{"compound": "wurtzite GaN doped with 16.7% Sc on the cation sites", "system": "(0001) film, equibiaxial strain +3%, one SQS realization (Ga40Sc8N48), single polarization domain", "method": "r2SCAN", "remark": "not checked against measurements", "elastic stiffness constant C11 [GPa]": 276, "elastic stiffness constant C12 [GPa]": 101, "elastic stiffness constant C13 [GPa]": 99, "elastic stiffness constant C33 [GPa]": 249, "elastic stiffness constant C44 [GPa]": 94}
{"compound": "wurtzite-type ZnO with lithium substituted on 4.17% and gallium on 4.17% of the cation sites", "system": "0 GPa, Zn44Li2Ga2O48 quasirandom supercell, single configuration, one polar domain", "method": "PBEsol", "remark": "not checked against measurements", "elastic stiffness constant C11 [GPa]": 196, "elastic stiffness constant C12 [GPa]": 117, "elastic stiffness constant C13 [GPa]": 102, "elastic stiffness constant C33 [GPa]": 206, "elastic stiffness constant C44 [GPa]": 36}
{"compound": "polar Pca2₁ phase of Hf0.5Zr0.5O2 with 18.8 cat.% Bi and compensating vacancies on 4.69% of O sites", "system": "fully relaxed, one Hf13Zr13Bi6O61 special quasirandom structure (SQS), single-domain, x_1 along the long axis and x_3 along P, with P referenced to fluorite", "method": "HSE06", "remark": "not checked against measurements", "elastic stiffness constant C11 [GPa]": 299, "elastic stiffness constant C22 [GPa]": 301, "elastic stiffness constant C33 [GPa]": 324, "elastic stiffness constant C23 [GPa]": 117, "elastic stiffness constant C13 [GPa]": 93, "elastic stiffness constant C12 [GPa]": 123}
{"compound": "wurtzite AlN with Ca on 12.5% of the cation sites and Si on 12.5% of the cation sites", "system": "stress-free, one quasi-random Al36Ca6Si6N48 cell, single domain", "method": "PBEsol", "remark": "not checked against measurements", "elastic stiffness constant C11 [GPa]": 309, "elastic stiffness constant C12 [GPa]": 131, "elastic stiffness constant C13 [GPa]": 106, "elastic stiffness constant C33 [GPa]": 294, "elastic stiffness constant C44 [GPa]": 91}
{"compound": "wurtzite-type AlN with calcium substituted on 8.33% and hafnium on 8.33% of the cation sites", "system": "(0001) film, equibiaxial strain -3%, one SQS realization (Al40Ca4Hf4N48), single polarization domain", "method": "PBEsol", "remark": "not checked against measurements", "elastic stiffness constant C11 [GPa]": 343, "elastic stiffness constant C12 [GPa]": 164, "elastic stiffness constant C13 [GPa]": 122, "elastic stiffness constant C33 [GPa]": 339, "elastic stiffness constant C44 [GPa]": 76}
{"compound": "wurtzite Al0.67Sc0.33N with La on 8.33% of the cation sites", "system": "(0001) film at +2% biaxial strain, one quasi-random Al28Sc16La4N48 cell, single domain", "method": "LDA", "remark": "not checked against measurements", "elastic stiffness constant C11 [GPa]": 241, "elastic stiffness constant C12 [GPa]": 136, "elastic stiffness constant C13 [GPa]": 130, "elastic stiffness constant C33 [GPa]": 167, "elastic stiffness constant C44 [GPa]": 91}
{"compound": "wurtzite Al0.67Sc0.33N with 4.17% Si on the cation sublattice and 4.17% C on the anion sublattice", "system": "0 GPa, Al30Sc16Si2C2N46 quasirandom supercell, single configuration, one polar domain", "method": "LDA", "remark": "not checked against measurements", "elastic stiffness constant C11 [GPa]": 312, "elastic stiffness constant C12 [GPa]": 161, "elastic stiffness constant C13 [GPa]": 138, "elastic stiffness constant C33 [GPa]": 199, "elastic stiffness constant C44 [GPa]": 103}
{"compound": "wurtzite GaN with 2.08% Zn on the cation sublattice and 2.08% O on the anion sublattice", "system": "0 GPa, Ga47ZnN47O quasirandom supercell, single configuration, one polar domain", "method": "r2SCAN+rVV10", "remark": "not checked against measurements", "elastic stiffness constant C11 [GPa]": 359, "elastic stiffness constant C12 [GPa]": 136, "elastic stiffness constant C13 [GPa]": 99, "elastic stiffness constant C33 [GPa]": 398, "elastic stiffness constant C44 [GPa]": 95}
{"compound": "polar Pca2₁ phase of ZrO2 with 6.25 cat.% La and compensating vacancies on 1.56% of O sites", "system": "single-domain (001) epitaxial film at -3% in-plane biaxial strain, single Zr30La2O63 SQS, 1 ∥ long axis, 3 ∥ polarization defined relative to the fluorite phase", "method": "r2SCAN", "remark": "not checked against measurements", "elastic stiffness constant C11 [GPa]": 402, "elastic stiffness constant C22 [GPa]": 347, "elastic stiffness constant C33 [GPa]": 382, "elastic stiffness constant C23 [GPa]": 151, "elastic stiffness constant C13 [GPa]": 141, "elastic stiffness constant C12 [GPa]": 182}
{"compound": "P-doped wurtzite GaN (4.17% anion substitution)", "system": "monodomain state, Ga48P2N46 cell at its equilibrium lattice parameters", "method": "HSE06", "remark": "not checked against measurements", "elastic stiffness constant C11 [GPa]": 351, "elastic stiffness constant C12 [GPa]": 128, "elastic stiffness constant C13 [GPa]": 92, "elastic stiffness constant C33 [GPa]": 387, "elastic stiffness constant C44 [GPa]": 96}
{"compound": "wurtzite GaN doped with 33.3% Sc on the cation sites", "system": "(0001) film, equibiaxial strain -3%, one SQS realization (Ga32Sc16N48), single polarization domain", "method": "r2SCAN", "remark": "not checked against measurements", "elastic stiffness constant C11 [GPa]": 311, "elastic stiffness constant C12 [GPa]": 161, "elastic stiffness constant C13 [GPa]": 132, "elastic stiffness constant C33 [GPa]": 310, "elastic stiffness constant C44 [GPa]": 61}
{"compound": "wurtzite AlN with Zn on 16.7% of the cation sites and Zr on 16.7% of the cation sites", "system": "(0001) film at 0% biaxial strain, one quasi-random Al32Zn8Zr8N48 cell, single domain", "method": "PBEsol", "remark": "not checked against measurements", "elastic stiffness constant C11 [GPa]": 296, "elastic stiffness constant C12 [GPa]": 140, "elastic stiffness constant C13 [GPa]": 122, "elastic stiffness constant C33 [GPa]": 242, "elastic stiffness constant C44 [GPa]": 85}
{"compound": "wurtzite GaN doped with Ge (6.25% of cation sites), charge-compensated by cation vacancies (2.08% of cation sites)", "system": "0 GPa, Ga44Ge3N48 quasirandom supercell, single configuration, one polar domain", "method": "PBEsol", "remark": "not checked against measurements", "elastic stiffness constant C11 [GPa]": 329, "elastic stiffness constant C12 [GPa]": 121, "elastic stiffness constant C13 [GPa]": 88, "elastic stiffness constant C33 [GPa]": 364, "elastic stiffness constant C44 [GPa]": 88}
{"compound": "polar o-ZrO2 co-doped on the cation sublattice with Ca (3.12%) and Ta (6.25%)", "system": "fully relaxed, one Zr29Ta2CaO64 special quasirandom structure (SQS), single-domain, x_1 along the long axis and x_3 along P, with P referenced to fluorite", "method": "PBEsol", "remark": "not checked against measurements", "elastic stiffness constant C11 [GPa]": 356, "elastic stiffness constant C22 [GPa]": 367, "elastic stiffness constant C33 [GPa]": 355, "elastic stiffness constant C23 [GPa]": 123, "elastic stiffness constant C13 [GPa]": 109, "elastic stiffness constant C12 [GPa]": 142}
{"compound": "Y,Ge-codoped polar orthorhombic (Pca2_1) Hf0.5Zr0.5O2 with Y on 6.25% and Ge on 3.12% of the cation sites and compensating vacancies on 1.56% of the O sites", "system": "fully relaxed, one Zr15Hf14Y2GeO63 special quasirandom structure (SQS), single-domain, x_1 along the long axis and x_3 along P, with P referenced to fluorite", "method": "LDA", "remark": "not checked against measurements", "elastic stiffness constant C11 [GPa]": 361, "elastic stiffness constant C22 [GPa]": 398, "elastic stiffness constant C33 [GPa]": 391, "elastic stiffness constant C23 [GPa]": 138, "elastic stiffness constant C13 [GPa]": 124, "elastic stiffness constant C12 [GPa]": 155}
{"compound": "wurtzite-type GaN with magnesium substituted on 16.7% and hafnium on 16.7% of the cation sites", "system": "(0001) film, equibiaxial strain +2%, one SQS realization (Ga32Mg8Hf8N48), single polarization domain", "method": "r2SCAN", "remark": "not checked against measurements", "elastic stiffness constant C11 [GPa]": 264, "elastic stiffness constant C12 [GPa]": 109, "elastic stiffness constant C13 [GPa]": 102, "elastic stiffness constant C33 [GPa]": 209, "elastic stiffness constant C44 [GPa]": 87}
{"compound": "polar Pca2₁ phase of HfO2 with 3.12 cat.% Ba and compensating vacancies on 1.56% of O sites", "system": "single-domain (111) epitaxial film at +2% in-plane biaxial strain, single Hf31BaO63 SQS, 1 ∥ long axis, 3 ∥ polarization defined relative to the fluorite phase", "method": "LDA", "remark": "not checked against measurements", "elastic stiffness constant C11 [GPa]": 345, "elastic stiffness constant C22 [GPa]": 367, "elastic stiffness constant C33 [GPa]": 370, "elastic stiffness constant C23 [GPa]": 117, "elastic stiffness constant C13 [GPa]": 102, "elastic stiffness constant C12 [GPa]": 127}
{"compound": "wurtzite Al0.75Sc0.25N doped with 8.33% Ga on the cation sites", "system": "(0001) film, equibiaxial strain -1%, one SQS realization (Al32Sc12Ga4N48), single polarization domain", "method": "PBEsol", "remark": "not checked against measurements", "elastic stiffness constant C11 [GPa]": 319, "elastic stiffness constant C12 [GPa]": 153, "elastic stiffness constant C13 [GPa]": 128, "elastic stiffness constant C33 [GPa]": 259, "elastic stiffness constant C44 [GPa]": 89}
{"compound": "polar orthorhombic (Pca21) ZrO2 with Ce on 12.5% of the cation sites", "system": "single-domain (111) epitaxial film at 0% in-plane biaxial strain, single Zr28Ce4O64 SQS, 1 ∥ long axis, 3 ∥ polarization defined relative to the fluorite phase", "method": "PBEsol", "remark": "not checked against measurements", "elastic stiffness constant C11 [GPa]": 339, "elastic stiffness constant C22 [GPa]": 367, "elastic stiffness constant C33 [GPa]": 362, "elastic stiffness constant C23 [GPa]": 133, "elastic stiffness constant C13 [GPa]": 118, "elastic stiffness constant C12 [GPa]": 141}
{"compound": "polar Pca2₁ phase of Hf0.5Zr0.5O2 with 12.5 cat.% Dy and compensating vacancies on 3.12% of O sites", "system": "fully relaxed, one Hf14Zr14Dy4O62 special quasirandom structure (SQS), single-domain, x_1 along the long axis and x_3 along P, with P referenced to fluorite", "method": "r2SCAN+rVV10", "remark": "not checked against measurements", "elastic stiffness constant C11 [GPa]": 336, "elastic stiffness constant C22 [GPa]": 380, "elastic stiffness constant C33 [GPa]": 384, "elastic stiffness constant C23 [GPa]": 133, "elastic stiffness constant C13 [GPa]": 118, "elastic stiffness constant C12 [GPa]": 147}
{"compound": "wurtzite GaN with Li on 16.7% of the cation sites and Nb on 16.7% of the cation sites", "system": "stress-free, one quasi-random Ga32Li8Nb8N48 cell, single domain", "method": "HSE06", "remark": "not checked against measurements", "elastic stiffness constant C11 [GPa]": 249, "elastic stiffness constant C12 [GPa]": 108, "elastic stiffness constant C13 [GPa]": 80, "elastic stiffness constant C33 [GPa]": 188, "elastic stiffness constant C44 [GPa]": 74}
{"compound": "wurtzite Al0.67Sc0.33N doped with 2.08% Lu on the cation sites", "system": "0 GPa, Al31Sc16LuN48 quasirandom supercell, single configuration, one polar domain", "method": "PBEsol", "remark": "not checked against measurements", "elastic stiffness constant C11 [GPa]": 291, "elastic stiffness constant C12 [GPa]": 148, "elastic stiffness constant C13 [GPa]": 133, "elastic stiffness constant C33 [GPa]": 179, "elastic stiffness constant C44 [GPa]": 97}
{"compound": "polar orthorhombic (Pca21) Hf0.5Zr0.5O2 with Yb on 6.25% of the cation sites and compensating vacancies on 1.56% of the O sites", "system": "stress-free, one quasi-random Hf15Zr15Yb2O63 cell, single domain, axis 1 the long one and 3 along the polarization as counted from fluorite", "method": "r2SCAN", "remark": "not checked against measurements", "elastic stiffness constant C11 [GPa]": 358, "elastic stiffness constant C22 [GPa]": 387, "elastic stiffness constant C33 [GPa]": 387, "elastic stiffness constant C23 [GPa]": 128, "elastic stiffness constant C13 [GPa]": 109, "elastic stiffness constant C12 [GPa]": 141}
{"compound": "polar Pca2₁ phase of Hf0.5Zr0.5O2 with 6.25 cat.% Eu and compensating vacancies on 1.56% of O sites", "system": "fully relaxed, one Hf15Zr15Eu2O63 special quasirandom structure (SQS), single-domain, x_1 along the long axis and x_3 along P, with P referenced to fluorite", "method": "r2SCAN", "remark": "not checked against measurements", "elastic stiffness constant C11 [GPa]": 348, "elastic stiffness constant C22 [GPa]": 377, "elastic stiffness constant C33 [GPa]": 375, "elastic stiffness constant C23 [GPa]": 124, "elastic stiffness constant C13 [GPa]": 106, "elastic stiffness constant C12 [GPa]": 136}
{"compound": "wurtzite AlN doped with 8.33% In on the cation sites", "system": "0 GPa, Al44In4N48 quasirandom supercell, single configuration, one polar domain", "method": "r2SCAN", "remark": "not checked against measurements", "elastic stiffness constant C11 [GPa]": 384, "elastic stiffness constant C12 [GPa]": 135, "elastic stiffness constant C13 [GPa]": 104, "elastic stiffness constant C33 [GPa]": 371, "elastic stiffness constant C44 [GPa]": 114}
{"compound": "wurtzite-type GaN with magnesium substituted on 16.7% and titanium on 16.7% of the cation sites", "system": "0 GPa, Ga32Mg8Ti8N48 quasirandom supercell, single configuration, one polar domain", "method": "r2SCAN", "remark": "not checked against measurements", "elastic stiffness constant C11 [GPa]": 302, "elastic stiffness constant C12 [GPa]": 129, "elastic stiffness constant C13 [GPa]": 107, "elastic stiffness constant C33 [GPa]": 290, "elastic stiffness constant C44 [GPa]": 82}
{"compound": "polar Pca2₁ phase of Hf0.5Zr0.5O2 with 6.25 cat.% Al and compensating vacancies on 1.56% of O sites", "system": "single-domain (001) epitaxial film at -2% in-plane biaxial strain, single Hf15Zr15Al2O63 SQS, 1 ∥ long axis, 3 ∥ polarization defined relative to the fluorite phase", "method": "PBEsol", "remark": "not checked against measurements", "elastic stiffness constant C11 [GPa]": 399, "elastic stiffness constant C22 [GPa]": 395, "elastic stiffness constant C33 [GPa]": 416, "elastic stiffness constant C23 [GPa]": 150, "elastic stiffness constant C13 [GPa]": 126, "elastic stiffness constant C12 [GPa]": 184}
{"compound": "wurtzite AlN doped with 16.7% Lu on the cation sites", "system": "(0001) film, equibiaxial strain -2%, one SQS realization (Al40Lu8N48), single polarization domain", "method": "r2SCAN+rVV10", "remark": "not checked against measurements", "elastic stiffness constant C11 [GPa]": 360, "elastic stiffness constant C12 [GPa]": 163, "elastic stiffness constant C13 [GPa]": 128, "elastic stiffness constant C33 [GPa]": 338, "elastic stiffness constant C44 [GPa]": 91}
{"compound": "wurtzite AlN with Mg on 16.7% of the cation sites and Ta on 8.33% of the cation sites", "system": "(0001) film at +3% biaxial strain, one quasi-random Al36Mg8Ta4N48 cell, single domain", "method": "LDA", "remark": "not checked against measurements", "elastic stiffness constant C11 [GPa]": 295, "elastic stiffness constant C12 [GPa]": 110, "elastic stiffness constant C13 [GPa]": 118, "elastic stiffness constant C33 [GPa]": 171, "elastic stiffness constant C44 [GPa]": 114}
{"compound": "polar orthorhombic (Pca21) Hf0.5Zr0.5O2 with N on 1.56% of the anion sites and F on 1.56% of the anion sites", "system": "fully relaxed, one Hf16Zr16O62NF special quasirandom structure (SQS), single-domain, x_1 along the long axis and x_3 along P, with P referenced to fluorite", "method": "LDA", "remark": "not checked against measurements", "elastic stiffness constant C11 [GPa]": 418, "elastic stiffness constant C22 [GPa]": 406, "elastic stiffness constant C33 [GPa]": 395, "elastic stiffness constant C23 [GPa]": 139, "elastic stiffness constant C13 [GPa]": 133, "elastic stiffness constant C12 [GPa]": 169}
{"compound": "wurtzite GaN doped with 33.3% La on the cation sites", "system": "(0001) film, equibiaxial strain +1%, one SQS realization (Ga32La16N48), single polarization domain", "method": "r2SCAN+rVV10", "remark": "not checked against measurements", "elastic stiffness constant C11 [GPa]": 174, "elastic stiffness constant C12 [GPa]": 100, "elastic stiffness constant C13 [GPa]": 96, "elastic stiffness constant C33 [GPa]": 199, "elastic stiffness constant C44 [GPa]": 38}
{"compound": "polar orthorhombic (Pca21) Hf0.5Zr0.5O2 with Sn on 6.25% of the cation sites", "system": "fully relaxed, one Hf15Zr15Sn2O64 special quasirandom structure (SQS), single-domain, x_1 along the long axis and x_3 along P, with P referenced to fluorite", "method": "r2SCAN", "remark": "not checked against measurements", "elastic stiffness constant C11 [GPa]": 313, "elastic stiffness constant C22 [GPa]": 391, "elastic stiffness constant C33 [GPa]": 381, "elastic stiffness constant C23 [GPa]": 120, "elastic stiffness constant C13 [GPa]": 78, "elastic stiffness constant C12 [GPa]": 118}